Simulation summary

When ordered Cd0.8Zn0.2Se (space group #82) is calculated with r²SCAN, the theoretical least direct gap is 1.15 eV.

We ran r2SCAN, harmonic on Zr5Ge4 (space group #92) and found that its top of the phonon spectrum by r2SCAN is 280 cm⁻¹, its lowest phonon among the waves that double the cell (negative if imaginary) by r2SCAN is 38 cm⁻¹, its ratio of the lowest phonon gap's upper edge to its lower (1 if there is no gap) by r2SCAN is 1 and its harmonic heat capacity per volume at 298 K by r2SCAN is 2.013 MJ/(m³·K).

When AsO2 (arsenic dioxide) (space group #62) is calculated with HSE06+D3, the net magnetic moment is 0.0 μB/atom.

We ran r²SCAN on MgRhP (211) (space group #198) (remark: perhaps lowered by a distortion) and found that its surface energy is 0.9 J/m2.

We ran r2SCAN+rVV10 on GdPt3Si (space group #99) and found that its bulk modulus is 179 GPa.

When CoIr3 (space group I4/mmm) is calculated with r²SCAN, the largest atomic moment is 2.08 μB, the magnetisation is 0.57 T, the size of the spin polarisation at Fermi level is 22 % and the lead of parallel spins over the best other order is 5 meV per magnetic atom.

When ordered In0.25Ga0.75N (space group #31) is calculated with HSE06, the volume is 12 Å³/atom.

We ran r2SCAN, with a whole hole on NaCl·H2O (space group Pmma) (element: Cl, hole: whole) and found that its first inflection of the Cl K edge with a whole hole is 2825.3 eV, its first peak of the Cl K edge with a whole hole is 2827.9 eV, its cross-section at the first peak of the Cl K edge with a whole hole is 0.130 Mb and its tallest peak of the Cl K edge with a whole hole is 2827.9 eV.